Simulation summary

| Formula | Case | Method | Remark | Result |
|---|---|---|---|---|
| aluminum at the Σ19 (331)[1-10] symmetric tilt grain boundary in face-centered cubic copper | solute concentration at the boundary of 1 atom/1.11 nm² | DFT-PBEsol | only its sign in r2SCAN was checked against measurements | Rice-Wang change in the work of separation per solute atom (negative if embrittling) (solute at its most stable site on either fracture surface) -0.05 eV |
| interfacial Cl in the Cu(111)/TaN(111) coincidence cell (rocksalt TaN terminated by Ta) | solute coverage 1 atom per 0.72 nm², 13:9 coincidence cell, 13.9° rotation, TaN strained -2.3% and -2.3% | DFT-PBEsol | the same calculation in r2SCAN missed its lab check; an idealized interface, with no sites tried inside the TaN; the partner has distorted; the conductor would break within itself first | Rice-Wang change in the work of separation per solute atom (negative if embrittling) (solute on the TaN fracture surface) -4.75 eV |
| P at the coincidence interface of Ru(0001) with Ti-terminated TiN(111) | one solute atom per 1.01 nm², matched at 16:13 surface cells, rotated by 13.9°, TiN strained by 0.3% and 0.3% | DFT-PBEsol | the same calculation in r2SCAN missed its lab check; an idealized interface, with no sites tried inside the TiN; the conductor would break within itself first | Rice-Wang change in the work of separation per solute atom (negative if embrittling) (solute on the TiN fracture surface) -0.96 eV |
| Mo_Ni at the (110) twin boundary of MnP-type NiSi | solute concentration at the boundary of 1 atom/0.68 nm² | DFT (r2SCAN) | not checked against measurements; the fracture surfaces are metastable | Rice-Wang change in the work of separation per solute atom (negative if embrittling) (solute at its most stable site on either fracture surface) 0.04 eV; change in the work of separation per area (solute at its most stable site on either fracture surface) 0.01 J/m²; free-surface segregation energy from a substitutional site in bulk NiSi (negative if bound) (solute at its most stable site on either fracture surface) -0.38 eV |
| S substituting for Al at the metastable form of the coincidence interface of Al-terminated θ-CuAl2(001) with Ta-terminated WC-type TaN(0001) | one solute atom per 1.08 nm², matched at 3:15 surface cells, rotated by 15°, TaN strained by 0.1% and -3.7% | RPBE | the same calculation in r2SCAN missed its lab check; an idealized interface, with no sites tried inside the TaN; the clean interface may be only metastable; the fracture surfaces are metastable; the conductor would break within itself first | Rice-Wang change in the work of separation per solute atom (negative if embrittling) (solute on the CuAl2 fracture surface) -2.28 eV |
| interstitial O at the (10-12) twin boundary in WC-type TaN | one solute atom per 0.69 nm² | RPBE | not checked against measurements | Rice-Wang change in the work of separation per solute atom (negative if embrittling) (solute left where the cleavage finds it) -2.16 eV |
| substitutional P on W sites at the (112)[1-10] symmetric tilt grain boundary of C11b-WSi2 | solute concentration at the boundary of 1 atom/0.82 nm² | DFT (r2SCAN) | not checked against measurements | Rice-Wang change in the work of separation per solute atom (negative if embrittling) (solute left where the cleavage finds it) -2.06 eV; change in the work of separation per area (solute left where the cleavage finds it) -0.40 J/m²; free-surface segregation energy from a substitutional site in bulk WSi2 (negative if bound) (solute left where the cleavage finds it) -4.63 eV |
| Mg at the coincidence interface of Mo(110) with O-terminated α-quartz SiO2(0001) | one solute atom per 1.19 nm², matched at 17:6 surface cells, rotated by 4.7°, SiO2 strained by -0.9% and -4.3% | DFT-PBEsol | the same calculation in r2SCAN missed its lab check; an idealized interface, with no sites tried inside the SiO2; the partner has distorted; the conductor would break within itself first; the fracture surfaces are metastable; the bare oxygen-rich face may have a lower form | Rice-Wang change in the work of separation per solute atom (negative if embrittling) (solute on the Mo fracture surface) -0.90 eV |
| Cu at the coincidence-site interface formed by Ru(0001) and WC-structure TaN(0001) with N termination | solute coverage 1 atom per 1.01 nm², 16:13 coincidence cell, 13.9° rotation, TaN strained 2.2% and 2.2% | RPBE | the same calculation in r2SCAN missed its lab check; an idealized interface, with no sites tried inside the TaN; the fracture surfaces are metastable | Rice-Wang change in the work of separation per solute atom (negative if embrittling) (solute on the TaN fracture surface) 0.51 eV |
| interfacial Cl at coincident Ir(111)/Ti(0001) | one solute atom per 1.02 nm², with Ti strained 2.7% and 2.7% to fit a 16:13 surface-cell match at 13.9° rotation | DFT (r2SCAN) | this method missed its lab check; an idealized interface, with no sites tried inside the Ti; the interface's composition is only metastable; a lower structure may exist; a lower, rearranged form isn't counted; the conductor would break within itself first | Rice-Wang change in the work of separation per solute atom (negative if embrittling) (solute on the Ir fracture surface) -4.14 eV; change in the work of separation per area (solute on the Ir fracture surface) -0.65 J/m² |
| Cl at the coincidence interface of Ir(111) with bcc Ta(110) | one solute atom per 0.77 nm², matched at 6:5 surface cells, rotated by 19.5°, Ta strained by 0.8% and -1.3% | DFT (r2SCAN) | this method missed its lab check; an idealized interface, with no sites tried inside the Ta; the conductor would break within itself first | Rice-Wang change in the work of separation per solute atom (negative if embrittling) (solute on the Ta fracture surface) -5.89 eV; change in the work of separation per area (solute on the Ta fracture surface) -1.23 J/m² |
| interstitial F at the Σ3 (112)[1-10] symmetric tilt grain boundary in L12 Al3Sc | one solute atom per 1.64 nm² | DFT (r2SCAN) | not checked against measurements; the host has moments that may be an artifact; the cut leaves faces that lie above the crystal's plain ones | Rice-Wang change in the work of separation per solute atom (negative if embrittling) (solute at its most stable site on either fracture surface) -2.08 eV; change in the work of separation per area (solute at its most stable site on either fracture surface) -0.20 J/m²; free-surface segregation energy from an interstitial site in bulk Al3Sc (negative if bound) (solute at its most stable site on either fracture surface) -3.22 eV |